DFT results

Compound; Case; Method; Remark; C_Q(⁶⁷Zn) [MHz]; η_Q
a-InGaZnO4; "Zn atom (neighbours O at 1.87, 1.89 and 1.91 Å; nearest metal Ga at 2.98 Å; 2.7 Å from the defect) at an O vacancy (charge +2; the missing O was bonded to 1 In, 2 Ga and 1 Zn; nearest metals Ga at 2.2 Å, Ga at 2.2 Å, In at 2.3 Å, Zn at 2.7 Å and In at 3.3 Å)"; HSE06 on r²SCAN geometries; "such values missed their lab check; a learned potential made the glass"; 52.8; 0.27